[harmonic transition-state theory on RPBE//rev-vdW-DF2] reaction Ru(dmbd)(CO)2* → Ru(dmbd)(CO)* + CO* on Ru(10-15), dmbd: 2,3-dimethylbutadiene (remark: the path may not begin at the reactant's pose; no saddle, as the path falls straight to the products): log10 of the backward rate constant in s⁻¹ (300 °C, per site at unit coverages) = 13.1
[harmonic transition-state theory on rev-vdW-DF2] dissociation of adsorbed HCHO to adsorbed HCO and H on Mo(110) with 2.3 preadsorbed acetylacetonate ligands per nm², 1.75 nm² cell, acac: acetylacetonate (remark: this method missed its lab check on clean surfaces' barriers; the layer rearranges into a higher form than its reference, and a lower one may exist; the layer has a lower arrangement that the search missed): log10 of the backward rate constant in s⁻¹ (300 °C, per site at unit coverages) = 6.7
[harmonic transition-state theory on rev-vdW-DF2] reaction Ir(EtCp)(cod)* + O* → Ir(cyclo[CCH2CH2CHCHCH2CH2CH])(EtCp)* + OH* on Ir(111), cod: 1,5-cyclooctadiene (remark: this method missed its lab check on barriers; an adsorbate's ring lies on the surface, and has nearly left its metal; a lower path, on which other bonds change too, may exist): log10 of the backward rate constant in s⁻¹ (300 °C, per site at unit coverages) = -13.9